Calculated properties

crystal & space group & case & functional & remark & result \\
\hline
B2 ScCu & - & - & r2SCAN & - & elastic constant C44 50.61 GPa; Poisson's ratio (Hill average) 0.304; longitudinal speed of sound in a polycrystal 5.356 km/s; transverse speed of sound in a polycrystal 2.843 km/s; elastic Debye temperature 367.7 K \\
Ta₄CdC₃ & P6₃/mmc & - & PET-OMAD-S (machine-learned potential) & - & elastic constant C44 102.6 GPa; Poisson's ratio (Hill average) 0.263; longitudinal speed of sound in a polycrystal 4.954 km/s; transverse speed of sound in a polycrystal 2.809 km/s; elastic Debye temperature 394.6 K \\
Ti2Cu2WRu3 & P4mm & on the lattice of Ta2Ti2WRu3 & PBEsol & - & elastic constant C44 74.17 GPa; Poisson's ratio (Hill average) 0.254; longitudinal speed of sound in a polycrystal 4.337 km/s; transverse speed of sound in a polycrystal 2.492 km/s; elastic Debye temperature 332.9 K \\
FeIr₄Al₃ & P4/mmm & - & MACE-MPA-0 (machine-learned potential) & - & elastic constant C44 129.7 GPa; Poisson's ratio (Hill average) 0.336; longitudinal speed of sound in a polycrystal 5.338 km/s; transverse speed of sound in a polycrystal 2.651 km/s; elastic Debye temperature 369.7 K \\
CaLaRu₄Ge₄ & P4/mmm & - & PET-OMat-S (machine-learned potential) & - & elastic constant C44 49.59 GPa; Poisson's ratio (Hill average) 0.284; longitudinal speed of sound in a polycrystal 4.816 km/s; transverse speed of sound in a polycrystal 2.645 km/s; elastic Debye temperature 330.0 K \\
VS₂H & R3m & on the lattice of NbS2H & rVV10 & doubtful: the result may have an error that comes from the set-up or the analysis & elastic constant C44 11.46 GPa \\
HfRuGe & P-6m2 & - & PET-OMAD-S (machine-learned potential) & - & elastic constant C44 51.86 GPa; Poisson's ratio (Hill average) 0.345; longitudinal speed of sound in a polycrystal 4.663 km/s; transverse speed of sound in a polycrystal 2.267 km/s; elastic Debye temperature 299.9 K \\
Fe₅CoNi₂ & I4/mmm & - & MEAM (force field) & - & elastic constant C44 82.71 GPa; Poisson's ratio (Hill average) 0.410 \\
Nb₃Fe₈Zn & P3m1 & - & PET-OMat-S (machine-learned potential) & not the ground state & elastic constant C44 69.91 GPa; Poisson's ratio (Hill average) 0.258; longitudinal speed of sound in a polycrystal 5.376 km/s; transverse speed of sound in a polycrystal 3.071 km/s; elastic Debye temperature 434.3 K \\
ordered Mg₀.₁₂₅Zn₀.₈₇₅S₀.₆₂₅Se₀.₃₇₅ & P3m1 & - & SevenNet-0 (machine-learned potential) & - & elastic constant C44 22.11 GPa; Poisson's ratio (Hill average) 0.322; longitudinal speed of sound in a polycrystal 4.822 km/s; transverse speed of sound in a polycrystal 2.471 km/s; elastic Debye temperature 294.8 K \\
Fe₇Ni₂ & P-31m & - & MEAM (force field) & - & elastic constant C44 42.16 GPa; Poisson's ratio (Hill average) 0.367; longitudinal speed of sound in a polycrystal 5.484 km/s; transverse speed of sound in a polycrystal 2.513 km/s; elastic Debye temperature 371.7 K \\
ordered Sc₄.₅Al₁.₅N & P-3m1 & - & MACE-MPA-0 (machine-learned potential) & - & elastic constant C44 50.97 GPa; Poisson's ratio (Hill average) 0.204; longitudinal speed of sound in a polycrystal 6.987 km/s; transverse speed of sound in a polycrystal 4.262 km/s; elastic Debye temperature 527.4 K \\
Ti₆CoPd & I4/mmm & - & EAM (force field) & - & elastic constant C44 77.97 GPa; Poisson's ratio (Hill average) 0.393; longitudinal speed of sound in a polycrystal 5.442 km/s; transverse speed of sound in a polycrystal 2.288 km/s; elastic Debye temperature 301.0 K \\
TlBr2I & P63/mmc & - & r2SCAN & - & elastic constant C44 -0.99 GPa \\
Cd5Be3Se6Te2 & R3m & - & PET-MAD-S 1.6 (machine-learned potential) & - & elastic constant C44 16.34 GPa; Poisson's ratio (Hill average) 0.340; longitudinal speed of sound in a polycrystal 3.707 km/s; transverse speed of sound in a polycrystal 1.828 km/s; elastic Debye temperature 206.8 K \\
PbGe₂SSe₂ & P3m1 & - & PET-MAD-S 1.6 (machine-learned potential) & - & elastic constant C44 30.42 GPa; Poisson's ratio (Hill average) 0.251; longitudinal speed of sound in a polycrystal 3.238 km/s; transverse speed of sound in a polycrystal 1.866 km/s; elastic Debye temperature 212.1 K \\